crystal; symmetry; theory; result
Ba2Co2AlF11; P32; r²SCAN+U shifted to the HSE06 gap; "long-wavelength limit of the optical refractive index n∞ 1.52; clamped-ion dielectric permittivity ε(∞) 2.30; optical constant n at 589 nm 1.53; double refraction at long wavelengths 0.004; birefringence value (Δn) at λ = 589 nm 0.004; Abbe number 86"
Fe2CrO4; P41; r²SCAN+U shifted to the HSE06 gap; "long-wavelength limit of the optical refractive index n∞ 2.29; clamped-ion dielectric permittivity ε(∞) 5.22; optical constant n at 589 nm 2.45; double refraction at long wavelengths 0.011; birefringence value (Δn) at λ = 589 nm 0.009; energy at which direct absorption first reaches 1 per micrometre 2.84 eV"
Ca4GeSe5; I4; r²SCAN+rVV10 shifted to the HSE06 gap; "long-wavelength limit of the optical refractive index n∞ 2.55; clamped-ion dielectric permittivity ε(∞) 6.49; optical constant n at 589 nm 2.77; double refraction at long wavelengths 0.011; birefringence value (Δn) at λ = 589 nm 0.081; Abbe number 7.8"
GaI; I4/mmm; r²SCAN+rVV10 shifted to the HSE06 gap; "long-wavelength limit of the optical refractive index n∞ 2.82; clamped-ion dielectric permittivity ε(∞) 7.93; optical constant n at 589 nm 3.34; double refraction at long wavelengths 0.055; birefringence value (Δn) at λ = 589 nm 0.360; energy at which direct absorption first reaches 1 per micrometre 2.17 eV"
RbPbCuCl6; C2; r²SCAN+rVV10 shifted to the HSE06 gap; "long-wavelength limit of the optical refractive index n∞ 2.11; clamped-ion dielectric permittivity ε(∞) 4.45; optical constant n at 589 nm 2.23; double refraction at long wavelengths 0.332; birefringence value (Δn) at λ = 589 nm 0.486; energy at which direct absorption first reaches 1 per micrometre 0.99 eV"
AgCuPtF6; P42nm; r²SCAN shifted to the HSE06 gap; "long-wavelength limit of the optical refractive index n∞ 2.74; clamped-ion dielectric permittivity ε(∞) 7.49; optical constant n at 589 nm 2.74; double refraction at long wavelengths 0.384; birefringence value (Δn) at λ = 589 nm 0.516; energy at which direct absorption first reaches 1 per micrometre 1.39 eV"
Rb2NaCrO4; P21; r²SCAN+U shifted to the HSE06 gap; "long-wavelength limit of the optical refractive index n∞ 1.75; clamped-ion dielectric permittivity ε(∞) 3.06; optical constant n at 589 nm 1.82; double refraction at long wavelengths 0.028; birefringence value (Δn) at λ = 589 nm 0.054; energy at which direct absorption first reaches 1 per micrometre 2.54 eV"
CaBi2ScO6; R3; r²SCAN shifted to the HSE06 gap; "long-wavelength limit of the optical refractive index n∞ 2.49; clamped-ion dielectric permittivity ε(∞) 6.18; optical constant n at 589 nm 2.43; double refraction at long wavelengths 0.071; birefringence value (Δn) at λ = 589 nm 0.301; energy at which direct absorption first reaches 1 per micrometre 1.06 eV"
double perovskite Sr2DySbO6; -; r²SCAN shifted to the HSE06 gap; "long-wavelength limit of the optical refractive index n∞ 1.87; clamped-ion dielectric permittivity ε(∞) 3.51; optical constant n at 589 nm 1.90; double refraction at long wavelengths 0.010; birefringence value (Δn) at λ = 589 nm 0.010; Abbe number 48"
K3ZrS3; C2/m; r²SCAN+rVV10 shifted to the HSE06 gap; "long-wavelength limit of the optical refractive index n∞ 2.20; clamped-ion dielectric permittivity ε(∞) 4.85; optical constant n at 589 nm 2.00; double refraction at long wavelengths 0.482; birefringence value (Δn) at λ = 589 nm 0.840; energy at which direct absorption first reaches 1 per micrometre 1.17 eV"
Fr2EuP2O7; C2/c; r²SCAN shifted to the HSE06 gap; "long-wavelength limit of the optical refractive index n∞ 1.67; clamped-ion dielectric permittivity ε(∞) 2.79; optical constant n at 589 nm 1.69; double refraction at long wavelengths 0.022; birefringence value (Δn) at λ = 589 nm 0.021; energy at which direct absorption first reaches 1 per micrometre 3.70 eV"
Co4Ta2O9; P-3c1; r²SCAN+U shifted to the HSE06 gap; "long-wavelength limit of the optical refractive index n∞ 2.11; clamped-ion dielectric permittivity ε(∞) 4.46; optical constant n at 589 nm 2.17; double refraction at long wavelengths 0.081; birefringence value (Δn) at λ = 589 nm 0.089; Abbe number 28"